First-principles data

HSE06 predicts that a neutral aluminum monovacancy (site 4 of 5) in InAl5N5As (space group No. 156) (supercell size: 36 atoms) has a DOS within ~0.4 eV of E_F of 0.054 states/eV per atom.
r2SCAN gives Ni2Zr3Ge4 (010) (space group No. 12) (6.0 Å slab) a specific surface energy of 1.65 J m-2.
PBEsol gives RbK2Cl3 (010) (space group No. 71) (12.7 Å slab) a specific surface energy of 0.12 J m-2.
HSE06 predicts that a neutral titanium monovacancy in TiV4Mo3 (space group No. 123) (32-atom supercell, elemental reference states) (remark: doubtful: it includes the strain energy of another functional's geometry) has an energy of formation of 2.93 eV.
r2SCAN predicts that Cs2KNiF6 (110) (space group No. 225) (6.3 Å slab) (remark: doubtful: the reference from which the result counts may be unsound) has a specific surface energy of 0.23 J m-2.
LDA gives MgLa2YO (space group No. 123) a DOS within ~0.4 eV of E_F of 0.801 states/eV per atom.
PBEsol gives a neutral manganese-on-lanthanum antisite defect in orthorhombic LaMnO3 (supercell size: 40 atoms) (remark: doubtful: the moment doesn't fit the electron count, so bands are partly filled on this k-mesh) a net spin magnetisation per cell of 35.52 Bohr magnetons and a highest spin magnetic moment among all atomic sites of 4.144 Bohr magnetons.
PBEsol gives GaAlSbAs (space group No. 1) a strong-absorption onset (α = 10 μm⁻¹) of 1.714 eV, an optical reflectivity at a wavelength of 589 nm of 41.23 %, a real refractive index (589 nm) of 4.331, an absorption index k at 589 nm of 1.030, a real refractive index (193 nm) of 0.849 and an absorption index k at 193 nm of 2.389.